First-principles data

We ran r2SCAN meta-GGA on orthorhombic Au$_2$In$_2$SnSb (Amm2) (remark: doubtful) and found that its energy of mixing ΔE$_{mix}$ (reference states: AuInSn and AuInSb, both in space group Amm2) is 5.913 meV per atom.